[PBEsol] Cu2CoCrO4 (C2/m), -2.4% biaxial strain in the (001) plane (remark: doubtful): elastic strain energy = 9.224 meV per atom
[r²SCAN] Rb2Li4PSb (Pmm2): heat of formation = -0.7 eV per atom